At the r2SCAN meta-GGA level, LaRuIrB2 [#119] shows a shortest Ir–B bond length of 2.12 Å, a shortest Ru–B bond length of 2.12 Å and a shortest La–Ru bond length of 3.21 Å.